Computed values

According to MACE-MPA-0+D3(BJ) (machine-learned potential), TaLiSe3 in Pnma, no. 62 (remark: doubtful: it relaxed to a cell whose proportions differ from the given one's by over 8%) has a mean atomic volume of 20.0 Å³ per atom. At the GGA-PBEsol level, Sn3Mg2Pb3S8 in Cm, no. 8 shows a mean atomic volume of 23.0 Å³ per atom.